Simulation summary

At the rev-vdW-DF2 level, solid Ga(C7H9N)Cl2H (C7H9N has SMILES Cc1cncc(C)c1) (molecular crystal, space group P21/c, Z = 4 in the primitive cell) shows an average Ga–Cl bond length of 2.212 Å, an average Ga–N bond length of 2.020 Å, a closest intermolecular Cl···H contact of 2.83 Å, a shortest intermolecular carbon–carbon contact distance of 3.38 Å, a closest intermolecular Cl···C contact of 3.47 Å and a closest intermolecular Ga···Cl contact of 4.17 Å.